Computed values

* interstitial H near the interface of nitrided SiO2 on Si0.75Ge0.25(110) strained to Si, 9.5 Å into the Si0.75Ge0.25 from interface 1, bonded to 2 Si at charge +1, bonded to 1 Si at charge -1: TASK (remark: one site in one model; a metastable level in HSE06; the same calculation in HSE06 missed its lab check) (+1/0) charge transition level above the VBM of Si$_{0.75}$Ge$_{0.25}$ 0.51 eV, (0/-1) charge transition level above the VBM of Si$_{0.75}$Ge$_{0.25}$ 0.22 eV